Calculated properties

Ti10CuSb5 [C2, No. 5] by HSE06 => mean density of states in a window of roughly ±0.4 eV centred on EF 0.546 states/eV per atom
VRh3Ga2 [P4/mmm] by HSE06 => mean density of states in a window of roughly ±0.4 eV centred on EF 0.369 states/eV per atom
ilmenite-type zinc metasilicate, In substitutional on Si (In_Si), 1 in 8 by mBJ => total spin moment per cell 1 μB, largest on-site spin moment 0.128 μB
Cu2CdO4 [I41/a] by MACE-MPA-0+D3(BJ) (machine-learned potential) => bulk elastic modulus 128 GPa
CuZnCr4S8 [I-4m2, No. 119] by PBEsol => a-axis lattice constant 6.913 Å, unit-cell parameter c 9.778 Å
Hf3ZnGa3 [C2/m], (001) surface, 12.3 Å film by HSE06 => calculated Eg 0.00 eV
BaSrCd2 [R3m, No. 160] by HISS => calculated Eg 0.00 eV
In3NP2 [Imm2], (010) surface, 11.9 Å film by r2SCAN+D3(BJ)-ATM => conduction band minimum below the vacuum level 5.08 eV
Mn5ZnGa2 [I4/mmm, No. 139] by PBEsol (remark: doubtful) => volume per atom 12.3 Å3/atom
CuGeO3 (copper germanate) [P21/c, No. 14] by r2SCAN => E_form -1.32 eV atom⁻¹
RbNa2Bi (110) surface [Fm-3m, No. 225], 8.5 Å film by HSE06 => conduction band minimum below the vacuum level 3.14 eV
LiNbO3-type ZnGeO3 [R3c] by HSE06 => calculated widest DOS gap near the Fermi level EF 3.623 eV, calculated HOMO-LUMO gap 3.623 eV
NiAl2O4 (nickel aluminate) [I41/amd, No. 141], Pt substitutional on Al (Pt_Al), 1 in 8 by HSE06 => total spin moment per cell 7 μB, largest on-site spin moment 1.705 μB
PtPd14Bi [Amm2, No. 38], neutral Pt-on-Pd antisite defect (Pt_Pd) (site 7 of 7), 32-atom cell by HSE06 => mean density of states in a window of roughly ±0.4 eV centred on EF 1.073 states/eV per atom
U2N2Te (101) surface [I4/mmm, No. 139], 7.3 Å film by r2SCAN => work function 2.36 eV
TaHf2S4Te2 [Cm] by MS0 => mean density of states in a window of roughly ±0.4 eV centred on EF 0.504 states/eV per atom
Ag3SbS2Se2 [C2, No. 5], O substitutional on S (O_S), 1 in 8 by HSE06 (remark: doubtful) => calculated widest DOS gap near the Fermi level EF 1.008 eV
Cu2Al4AsPSe4 [C222, No. 21] by PET-OMat-S (machine-learned potential) => speed of sound (shear waves, polycrystal) 2.821 km/s, Debye temperature from elastic constants 333.8 K
Bi3As5Te6 [Pm, No. 6] by SCAN+rVV10 => volume per atom 28.4 Å3/atom
RhPt8Al2 (100) surface [C2/m, No. 12], 13.3 Å film by r2SCAN+SOC (remark: doubtful: it includes the strain energy of another functional's geometry) => specific surface energy 2.01 J m-2
InAl3N3As [Pm, No. 6], Te substitutional on As (Te_As), 1 in 4 by HSE06 => mean density of states in a window of roughly ±0.4 eV centred on EF 0.083 states/eV per atom
Cu5AuSn2 [Amm2], As substituting for Sn (site 2 of 2), 25% As by PBEsol => mean density of states in a window of roughly ±0.4 eV centred on EF 0.284 states/eV per atom
HfNb2C3 [P-3m1, No. 164], Zr substitutional on Nb (Zr_Nb), 1 in 8 by r2SCAN => substitutional energy -0.76 eV
Mn6Cu5AuGa6 [P-62m], middle pair by HSE06 => mean density of states in a window of roughly ±0.4 eV centred on EF 0.312 states/eV per atom, spin polarization P close to the Fermi level -49.03 %, total spin moment per cell 45.85 μB, largest on-site spin moment 4.078 μB